We ran ωB97M-V/C-PCM//B3LYP-D4 on the process HF + Ge(OH)(GeH3)3 → GeH4 + GeF(OH)(GeH3)2 in the aqueous phase (undissociated solutes at 1 mol L⁻¹ in pure water, no explicit solvent molecules) (remark: checked against only a few measurements) and found that its ΔG of reaction (25 °C) is -42.4 kJ mol⁻¹. We ran ωB97M-V/SMD//B3LYP-D4 on the process H2O2 + GeH2(OH)(GeH3) → H2O + GeH(OH)2(GeH3) in the aqueous phase (undissociated solutes at 1 mol L⁻¹ in pure water, no explicit solvent molecules) (remark: checked against only a few measurements) and found that its ΔG of reaction (25 °C) is -378.3 kJ mol⁻¹ and its electronic reaction energy is -395.6 kJ mol⁻¹. We ran r2SCAN-D4/SMD//B3LYP-D4 on the process HF + SiH3(GeH3) → GeH3F + SiH4 in the aqueous phase (undissociated solutes at 1 mol L⁻¹ in pure water, no explicit solvent molecules) (remark: checked against only a few measurements; the continuum hydrates HF too weakly) and found that its ΔG of reaction (25 °C) is -37.9 kJ mol⁻¹. We ran ωB97M-V/SMD//B3LYP-D4 on the aqueous reaction H2O2 + H8Si4 (SMILES [SiH2]1[SiH2][SiH2][SiH2]1) → H2O + H8OSi4 (SMILES O1[SiH2][SiH2][SiH2][SiH2]1) (undissociated solutes at 1 mol L⁻¹ in pure water, no explicit solvent molecules) (remark: checked against only a few measurements) and found that its ΔG of reaction (25 °C) is -518.7 kJ mol⁻¹ and its electronic reaction energy is -536.5 kJ mol⁻¹. When the process H2O + SiF2(OH)(OSiH3) → SiH3(OH) + SiF2(OH)2 in the aqueous phase (undissociated solutes at 1 mol L⁻¹ in pure water, no explicit solvent molecules) is calculated with ωB97M-V/SMD//B3LYP-D4 (remark: checked against only a few measurements), the ΔG of reaction (25 °C) is 1.2 kJ mol⁻¹ and the electronic reaction energy is 16.8 kJ mol⁻¹. When the process Si(CH3)(OSiH3)3 + H2O → CH4 + Si(OH)(OSiH3)3 in the aqueous phase (undissociated solutes at 1 mol L⁻¹ in pure water, no explicit solvent molecules) is calculated with LC-ωPBE-D3(BJ)/SMD//B3LYP-D4 (remark: checked against only a few measurements), the ΔG of reaction (25 °C) is -89.6 kJ mol⁻¹. We ran ωB97M-V/C-PCM//B3LYP-D4 on the process H2O2 + GeF2(SiH3)2 → H2O + GeF2(SiH3)(OSiH3) in the aqueous phase (undissociated solutes at 1 mol L⁻¹ in pure water, no explicit solvent molecules) (remark: checked against only a few measurements) and found that its ΔG of reaction (25 °C) is -450.9 kJ mol⁻¹. When the process H2O + Si(OH)3(NHSiF3) → Si(OH)3(NH2) + SiF3(OH) in the aqueous phase (undissociated solutes at 1 mol L⁻¹ in pure water, no explicit solvent molecules) is calculated with DLPNO-CCSD(T)/CBS//B3LYP-D4 plus ωB97M-V/SMD solvation (remark: checked against only a few measurements), the ΔG of reaction (25 °C) is -32.3 kJ mol⁻¹. When the process H2O2 + Si(OH)(AsH2)(SiH3)2 → H2O + Si(OH)(AsH2)(SiH3)(OSiH3) in the aqueous phase (undissociated solutes at 1 mol L⁻¹ in pure water, no explicit solvent molecules) is calculated with DLPNO-CCSD(T)/CBS//B3LYP-D4 plus ωB97M-V/SMD solvation (remark: checked against only a few measurements), the ΔG of reaction (25 °C) is -531.1 kJ mol⁻¹. When the process H2O2 + SiH2(SiH3)2 → SiH2(OOH)(SiH3) + SiH4 in the aqueous phase (undissociated solutes at 1 mol L⁻¹ in pure water, no explicit solvent molecules) is calculated with ωB97M-V/C-PCM//B3LYP-D4 (remark: checked against only a few measurements), the ΔG of reaction (25 °C) is -60.8 kJ mol⁻¹. We ran r2SCAN-D4/SMD//B3LYP-D4 on the aqueous reaction SiH2F2 + H2O2 → H2O + SiHF2(OH) (undissociated molecules at 1 mol/L in pure water, no explicit solvent) (remark: checked against only a few measurements) and found that its ΔG of reaction (25 °C) is -452.2 kJ mol⁻¹. We ran ωB97M-V/SMD//B3LYP-D4 on the process H2O + SiH(GeH3)2(SiH3) → Si(OH)(GeH3)2(SiH3) + H2 in the aqueous phase (undissociated solutes at 1 mol L⁻¹ in pure water, no explicit solvent molecules) (remark: checked against only a few measurements) and found that its ΔG of reaction (25 °C) is -37.6 kJ mol⁻¹ and its electronic reaction energy is -23.9 kJ mol⁻¹. When the process SiF3(SnH3) + H2O2 → SiF3(OSnH3) + H2O in the aqueous phase (undissociated solutes at 1 mol L⁻¹ in pure water, no explicit solvent molecules) is calculated with PBE0-D3(BJ)/SMD//B3LYP-D4 (remark: checked against only a few measurements), the ΔG of reaction (25 °C) is -454.5 kJ mol⁻¹. We ran ωB97M-V/C-PCM//B3LYP-D4 on the aqueous reaction H2O2 + Hf(OH)3(OAl(OH)2(H2O)) → Hf(OH)3(OOH) + Al(OH)3(H2O) (undissociated molecules at 1 mol/L in pure water, no explicit solvent) (remark: checked against only a few measurements) and found that its ΔG of reaction (25 °C) is 12.5 kJ mol⁻¹. When HCl + Y(OH)2(OY(OH)2(H2O))(H2O) = YCl(OH)2(H2O) + Y(OH)3(H2O) (aqueous, left to right) (undissociated solutes at 1 mol L⁻¹ in pure water, no explicit solvent molecules) is calculated with LC-ωPBE-D3(BJ)/SMD//B3LYP-D4 (remark: checked against only a few measurements), the ΔG of reaction (25 °C) is -38.3 kJ mol⁻¹. We ran PBE0-D3(BJ)/SMD//B3LYP-D4 on the aqueous-phase reaction of SiF(CH3)2(OSiH3) with H3PO4 to form SiF(CH3)2(OP(O)(OH)2) and SiH3(OH) (undissociated solutes at 1 mol L⁻¹ in pure water, no explicit solvent molecules) (remark: checked against only a few measurements) and found that its ΔG of reaction (25 °C) is 7.5 kJ mol⁻¹. When the process HF + SiH3(NHSiH3) → SiH3F + SiH3(NH2) in the aqueous phase (undissociated solutes at 1 mol L⁻¹ in pure water, no explicit solvent molecules) is calculated with ωB97M-V/SMD//B3LYP-D4 (remark: checked against only a few measurements; the continuum hydrates HF too weakly), the ΔG of reaction (25 °C) is -62.2 kJ mol⁻¹ and the electronic reaction energy is -60.4 kJ mol⁻¹. We ran PBE0-D3(BJ)/SMD//B3LYP-D4 on H2O2 + In(OH)2(NHIn(OH)2(H2O))(H2O) = In(OH)2(OOH)(H2O) + In(OH)2(NH2)(H2O) (aqueous, left to right) (undissociated solutes at 1 mol L⁻¹ in pure water, no explicit solvent molecules) (remark: checked against only a few measurements) and found that its ΔG of reaction (25 °C) is 12.4 kJ mol⁻¹. We ran ωB97M-V/C-PCM//B3LYP-D4 on the reaction HF + Si(OH)3(N(SiH3)2) → SiF(OH)3 + SiH3(NHSiH3) in aqueous solution (undissociated solutes at 1 mol L⁻¹ in pure water, no explicit solvent molecules) (remark: checked against only a few measurements) and found that its ΔG of reaction (25 °C) is -73.9 kJ mol⁻¹. When the aqueous reaction HCl + W(O)2(OH)(OW(O)2(OH)) → W(O)2Cl(OH) + W(O)2(OH)2 (undissociated molecules at 1 mol/L in pure water, no explicit solvent) is calculated with DLPNO-CCSD(T)/CBS//B3LYP-D4 plus ωB97M-V/SMD solvation (remark: checked against only a few measurements), the ΔG of reaction (25 °C) is 2.2 kJ mol⁻¹. We ran PBE0-D3(BJ)/SMD//B3LYP-D4 on the aqueous reaction H2SO4 + Zr(OH)3(OZr(OH)3) → Zr(OH)3(OS(O)2(OH)) + Zr(OH)4 (undissociated molecules at 1 mol/L in pure water, no explicit solvent) (remark: checked against only a few measurements) and found that its ΔG of reaction (25 °C) is -32.2 kJ mol⁻¹. When the aqueous reaction HF + Y(OH)2(OHf(OH)3)(H2O) → HfF(OH)3 + Y(OH)3(H2O) (undissociated molecules at 1 mol/L in pure water, no explicit solvent) is calculated with ωB97M-V/SMD//B3LYP-D4 (remark: checked against only a few measurements; the continuum hydrates HF too weakly), the ΔG of reaction (25 °C) is -44.1 kJ mol⁻¹ and the electronic reaction energy is -17.7 kJ mol⁻¹. We ran r2SCAN-D4/SMD//B3LYP-D4 on the process HF + GeH2(OH)(SiH3) → H2 + GeHF(OH)(SiH3) in the aqueous phase (undissociated solutes at 1 mol L⁻¹ in pure water, no explicit solvent molecules) (remark: checked against only a few measurements; the continuum hydrates HF too weakly) and found that its ΔG of reaction (25 °C) is -58.6 kJ mol⁻¹. When the process HF + SiH2F(SiH3) → SiH2F2 + SiH4 in the aqueous phase (undissociated solutes at 1 mol L⁻¹ in pure water, no explicit solvent molecules) is calculated with DLPNO-CCSD(T)/CBS//B3LYP-D4 plus ωB97M-V/SMD solvation (remark: checked against only a few measurements; the continuum hydrates HF too weakly), the ΔG of reaction (25 °C) is -144.3 kJ mol⁻¹. We ran LC-ωPBE-D3(BJ)/SMD//B3LYP-D4 on the aqueous reaction H3PO4 + Si(OH)2(NHSiH3)(OP(O)(OH)2) → SiH3(NH2) + Si(OH)2(OP(O)(OH)2)2 (undissociated solutes at 1 mol L⁻¹ in pure water, no explicit solvent molecules) (remark: checked against only a few measurements) and found that its ΔG of reaction (25 °C) is -42.9 kJ mol⁻¹. When the aqueous reaction H2O + H10O7Si5 (SMILES O[Si]1(O)O[SiH2]O[SiH2]O[SiH2]O[SiH2]O1) → Si(OH)3(OSiH2OSiH2OSiH2OSiH2OH) (undissociated solutes at 1 mol L⁻¹ in pure water, no explicit solvent molecules) is calculated with r2SCAN-D4/SMD//B3LYP-D4 (remark: checked against only a few measurements), the ΔG of reaction (25 °C) is 21.4 kJ mol⁻¹. We ran PBE0-D3(BJ)/SMD//B3LYP-D4 on the process H2O2 + GeH(GeH3)2(SiH3) → H2O + GeH(GeH3)2(OSiH3) in the aqueous phase (undissociated solutes at 1 mol L⁻¹ in pure water, no explicit solvent molecules) (remark: checked against only a few measurements) and found that its ΔG of reaction (25 °C) is -393.4 kJ mol⁻¹. We ran LC-ωPBE-D3(BJ)/SMD//B3LYP-D4 on HBr + Ga(OH)2(NHGa(OH)2(H2O))(H2O) = Ga(OH)2(NH2)(H2O) + GaBr(OH)2(H2O) (aqueous, left to right) (undissociated solutes at 1 mol L⁻¹ in pure water, no explicit solvent molecules) (remark: checked against only a few measurements) and found that its ΔG of reaction (25 °C) is -81.8 kJ mol⁻¹. We ran r2SCAN-D4/SMD//B3LYP-D4 on the aqueous reaction H3PO4 + Al(OH)2(OAlF2(H2O))(H2O) → P(O)(OH)2(OAlF2(H2O)) + Al(OH)3(H2O) (undissociated solutes at 1 mol L⁻¹ in pure water, no explicit solvent molecules) (remark: checked against only a few measurements) and found that its ΔG of reaction (25 °C) is 7.0 kJ mol⁻¹. When the process H2O + GeH(OH)(GeH3)2 → GeH4 + GeH(OH)2(GeH3) in the aqueous phase (undissociated solutes at 1 mol L⁻¹ in pure water, no explicit solvent molecules) is calculated with r2SCAN-D4/SMD//B3LYP-D4 (remark: checked against only a few measurements), the ΔG of reaction (25 °C) is -17.4 kJ mol⁻¹. When the process H2O2 + Ge(OH)2(OGeH3)2 → Ge(OH)2(OOH)(OGeH3) + GeH3(OH) in the aqueous phase (undissociated solutes at 1 mol L⁻¹ in pure water, no explicit solvent molecules) is calculated with ωB97M-V/C-PCM//B3LYP-D4 (remark: checked against only a few measurements), the ΔG of reaction (25 °C) is 19.1 kJ mol⁻¹. When the aqueous reaction CH3C(O)OOH + H14OSi9 (SMILES O[Si]12[SiH2][SiH]3[SiH2][SiH]([SiH2][SiH]1[SiH2]3)[SiH2]2) → CH3COOH + H14O2Si9 (SMILES O[Si]12O[SiH]3[SiH2][SiH]([SiH2][SiH]([SiH2]3)[SiH2]1)[SiH2]2) (undissociated molecules at 1 mol/L in pure water, no explicit solvent) is calculated with LC-ωPBE-D3(BJ)/SMD//B3LYP-D4 (remark: checked against only a few measurements), the ΔG of reaction (25 °C) is -502.8 kJ mol⁻¹.